Simulation summary

| compound | space group | system | method | remark | result |
|---|---|---|---|---|---|
| Cs2AuBi | Cmcm | -3% biaxial strain in the (100) plane | DFT-PBEsol | - | hole effective mass (harmonic mean over directions) 1.185 m_e; strain energy 7.762 meV per atom; average in-plane stress (σ_xx + σ_yy)/2 (tensile > 0) -0.985 GPa |
| rhombohedral ordered HfGa0.5Al1.5 | R-3m | - | hybrid DFT (HSE06) | - | bulk modulus B_0 124 GPa |
| orthorhombic CS2 | Cmce | at 2 GPa | HSE06+D3 | - | photon energy at which the absorption coefficient reaches 10 μm⁻¹ 3.882 eV; spectral reflectance at 589 nm 15.71 %; real part of the complex refractive index at 589 nm 2.313; k (589 nm) 0.000; real part of the complex refractive index at 193 nm 0.355; k (193 nm) 0.915 |
| α-N | Pa-3 | at 0.5 GPa | HSE06+D3 | - | mean distance to the closest neighbouring atom 1.101 Å; minimum first-shell distance around N 1.101 Å; maximum distance from N to its first-shell neighbors 1.101 Å |
| scheelite SrWO4 | I41/a | -1.5% uniaxial strain along [110] | DD-RSH-CAM | - | computed electronic band gap 7.75 eV |
| C10H3Br2Cl2IN2 | P1 | at 1 GPa | rVV10 | - | computed electronic band gap 2.81 eV |
| MoAsP | Pca21 | - | hybrid DFT (HSE06) | - | computed electronic band gap 0.00 eV |
| tetragonal TaNbO5 | P4/nmm | - | DFT (r2SCAN) | - | bulk modulus B_0 119 GPa |
| trigonal Mg2SiS4 | P-3m1 | - | hybrid DFT (HSE06) | - | computed electronic band gap 3.37 eV |
| Mg2Hg4Se5S | P1 | - | vdW-DF | doubtful: it includes the strain energy of another functional's geometry | formation energy per atom -0.63 eV/atom |
| Li2SnF6 | P321 | +2% biaxial strain in the (10-10) plane, other dimensions held | DFT (r2SCAN) | - | electron effective mass m* 0.78 m_e |
| rhombohedral Be2Hg3Se2Te3 | R3m | - | hybrid DFT (HSE06) | - | computed minimum direct band gap 0.450 eV |
| tetragonal TiRh6Ga | P4/mmm | - | DFT (r2SCAN) | - | volume per atom 13.9 Å^3/atom |
| cubic NbCu7 | Fm-3m | -1.6% biaxial strain in the (001) plane | DFT-PBEsol | doubtful: the cells may be in different spin or electronic states, so their differences needn't come from the stated change | calculated density 9.073 g/cm^3; out-of-plane strain ε_⊥ for the (001) orientation 2.333 % |
| tetragonal ordered Al0.5In2.5Zr2 | P4/mmm | - | DFT (r2SCAN) | - | volume per atom 21.9 Å^3/atom |
| monoclinic Ag5Cu3 | P2/m | +0.8% biaxial strain in the (001) plane | hybrid DFT (HSE06) | - | density of states N(E) averaged over approximately E_F ± 0.2 eV 0.251 states/eV per atom |